Calculated properties

| Compound | Space group | Theory | Magnetic moment [μB per atom] |
|---|---|---|---|
| InPdBa₂O₆ | Fm3̄m | r2SCAN | 0.10 |
| Ag₂H₂F₅ | C2/m | r2SCAN | 0.00 |
| Sr2YCu2CrO8 | P4/mmm | r2SCAN+U | 0.00 |
| CrCdRb₂Cl₆ | I4/mmm | r2SCAN+U+rVV10 | 0.40 |
| Ba3Sr6In | P21/m | r2SCAN | 0.00 |
| RhPdMnO₆ | P3̄1c | r2SCAN | 0.22 |
| Ga₂RuV₅ | P4̄m2 | r2SCAN | 0.03 |
| PtPd₇ | Fm3̄m | r2SCAN | 0.37 |
| Ga₂CuIr₂CoHf₂ | P4̄m2 | r2SCAN | 0.00 |
| RuMgTlF₆ | Cm | r2SCAN | 0.00 |
| SnUK₂Se₄ | P2/m | r2SCAN+rVV10 | 0.00 |
| Co₆Fe₅Ge | Immm | r2SCAN | 2.12 |
| Ga₂GdCeI₂ | P3m1 | r2SCAN+rVV10 | 0.00 |
| ScZr2Nb | P4/mmm | r2SCAN | 0.00 |
| VTi₆S₁₂ | C2/m | r2SCAN | 0.00 |
| Fe2TiV3(PO4)6 | P1 | r2SCAN+U | 0.36 |
| Hf4FeCoP2 | Pm | r2SCAN | 0.00 |
| Pb₂K₃Cl₈ | P1̄ | r2SCAN+rVV10 | 0.00 |
| NbTi₃ | Amm2 | r2SCAN | 0.00 |
| Rb₃PuO₄(OH)₂·H₂O | P2₁/c | r2SCAN+U | 0.07 |
| Rb₇EuFe₆O₃₄P₈ | P1̄ | r2SCAN+U | 0.29 |
| CsCeC₂O₆ | C2/c | r2SCAN+U | 0.10 |
| Zn₂Ba₅ | C2/c | r2SCAN | 0.00 |
| LaBaSi₂ | Cmcm | r2SCAN | 0.00 |